When Sr2ZnBiP (space group P2_1/m, no. 11) is calculated with r2SCAN shifted to the HSE06 gap + spin-orbit coupling, the RI at 589 nm (along b) is 3.44, the refractive index at 589 nm at 33° to the c axis is 3.38 and the refractive index n at 17° from [100] (λ = 589 nm) is 3.94.
When AgCuPO4 (space group I-4) is calculated with r2SCAN shifted to the HSE06 gap, the ordinary index no at 589 nm (E ⊥ c) is 2.36 and the refractive index nc at 589 nm is 2.06.
When Na3Np2SbTe6 (space group C2/m, no. 12) is calculated with r2SCAN+rVV10 shifted to the HSE06 gap, the refractive index along c* at a wavelength of 589 nm is 3.22, the refractive index n at 31° from [100] (λ = 589 nm) is 3.68 and the refractive index for 589 nm light polarised at an angle of 31° to the b-axis is 4.48.
When Rb6CaBr8 (space group R-3, no. 148) is calculated with r2SCAN+rVV10 shifted to the HSE06 gap, the ordinary index no at 589 nm (E ⊥ c) is 1.67 and the refractive index nc at 589 nm is 1.68.